DFT results

thermally driven ALD of CoSi on cobalt/silicon-terminated CoSi(100), dosing the diazadiene complex [Co(iPr-dad)2] and then SiH$_4$, doses: 10 Pa for 2 s then 100 Pa for 10 s, with 5 s purges, iPr-dad: 1,4-diisopropyl-1,4-diazabutadiene; a mean-field microkinetic model on optB88-vdW//rev-vdW-DF2 (worse than guessing on published processes) (remark: this model missed its lab check; growth from the precursor alone may be false; the model has no sink for the precursor's carbon, so any that stays limits growth; no growth of CoSi, with solid Si3N4 favoured; that may be false, as this functional puts deposition too far uphill); net Co GPC at 100 °C 0.00 atoms/nm²; net Si GPC at 100 °C 0.00 atoms/nm²
thermal ALD of CoSi$_2$ on Si-terminated CoSi$_2$(111) using CoCl$_2$ and then SiH$_3$CH$_3$, doses: 10 Pa for 2 s then 100 Pa for 10 s, with 5 s purges; a mean-field microkinetic model on rev-vdW-DF2 (worse than guessing on published processes) (remark: this model missed its lab check; growth from the precursor alone may be false; some by-products' volatility is assumed; saturation is unsure, as dense layers rebuild the surface; unlimited, CVD-like growth from an endless supply of gas, off the film's composition, with solid C favoured; the amount may depend on the film's assumed reach); net Co GPC at 400 °C 46 atoms/nm²; net Si GPC at 400 °C 51 atoms/nm²